First-principles data

| compound | space group | case | method | result |
|---|---|---|---|---|
| carbon (C) | Fd-3m | Mn at a substitutional site, charge +1, spin 1, about C3v symmetry, nucleus: C with 3 C at 1.51 Å and 1 Mn at 1.77 Å, 1.77 Å from the atom with the most spin, mean of 4 alike | DD-PBE0 on HSE06 geometries | carbon-13 contact hyperfine coupling -19.1 MHz; b(¹³C) (where A∥ = a + 2b) -1.76 MHz; spin density integrated over the atom's Voronoi cell -0.059 electrons |
| 4H-carborundum | P63mc | Be incorporated on the Si sublattice, 4H polytype, charge 0, spin 1, on the hexagonal site of Si, about Cs symmetry, nucleus: C with 3 Si at 1.87 Å and 1 Be at 2.07 Å, with the most spin, mean of 2 alike | DFT-HSE06 | carbon-13 contact hyperfine coupling 27.4 MHz; b(¹³C) (where A∥ = a + 2b) 19.9 MHz; spin density integrated over the atom's Voronoi cell 0.438 electrons; net s-electron spin within the atom's projector augmented-wave sphere 0.015 electrons; site-projected net spin of p character (PAW sphere) 0.239 electrons |